a free-standing Hf$_{0.5}$Zr$_{0.5}$O$_{2}$ slab (parent phase: polar orthorhombic Pca21, orientation: (001), cation layers: 2) (polar axis c, Hf and Zr in alternate planes, 1×2 cell, with 1 × (O²⁻ added on the positive face and O²⁻ taken off on the negative face) per 53 Å² cell, faces named by its polarization as cut) was studied in r2SCAN+rVV10 (remark: not checked against measurements; the film left that phase as it relaxed, and what it became depends on the search; rough, as the bare film leaves this phase), where its formation energy per surface charge pair, referenced to the bare film (negative values are favorable) equals -1.121 eV.